Calculated properties

Compound, Symmetry, Case, Functional, Result
CoNiGeSi, "Pmn21, no. 31", -, PBEsol, lattice parameter a 3.217 Å; b lattice parameter 5.245 Å; length of lattice vector c 5.786 Å; density 7.427 g/cm^3; avg. NN distance r_NN 2.280 Å; separation of the closest pair of atoms 2.237 Å
A15 Nb3Ga, "Pm-3n, no. 223", -, PBEsol, DOS near E_F (about ±0.4 eV) 1.246 states/eV per atom
Ti2AlN, P63/mmc, "neutral Al-on-Ti antisite, 32-atom cell, from the pure elements", PBEsol, formation enthalpy 2.0 eV
rutile HfO2, P42/mnm, "(001) surface, 4.8 Å film", PBE, surface energy 2.2 J m-2
α-elemental iron, -, "(1 1 0) surface plane, slab thickness = 7.9 Å", r²SCAN, magnetic moment 2.7 μB/atom
Al2Ga4P3As3, "P1, no. 1", -, PBEsol, direction-averaged hole mass m_h (harmonic mean) 0.192 mₑ; Hill-averaged shear modulus G_H 45.86 GPa; Young's modulus (Voigt–Reuss–Hill average) 115.0 GPa; highest Γ-point phonon frequency of the simulation cell 417.6 1/cm; excess enthalpy over a mechanical mixture of R3m Al2PAs and R3m Ga2PAs 3.303 meV per atom; Poisson's ratio (Voigt–Reuss–Hill average) 0.253
Li2TaNbO6, "R3, no. 146", "neutral Li monovacancy (site 1 of 2), pure-element reservoirs, 40-atom supercell", MACE-MPA-0+D3(BJ) (machine-learned potential), formation enthalpy 4.5 eV
WSTe, "Pm, no. 6", "isolated sheet, N = 2 layers", r2SCAN+rVV10, DOS near E_F (about ±0.2 eV) 0.229 states/eV per atom
vanadium metal, "Im-3m, no. 229", "(1 1 0) surface plane, slab thickness = 8.4 Å", PBEsol, DOS near E_F (about ±0.2 eV) 1.580 states/eV per atom
GaAl5N6, "Cm, no. 8", -, PBE, lattice parameter a 16.33 Å; b lattice parameter 3.143 Å; length of lattice vector c 5.060 Å
Hf2TiVO8, P2/m, -, PBEsol, lattice parameter a 4.675 Å; b lattice parameter 3.086 Å; length of lattice vector c 9.351 Å
MnNiZn2, "P4/mmm, no. 123", "(1 1 0) surface plane, slab thickness = 3.7 Å", LDA, surface energy 2.0 J m-2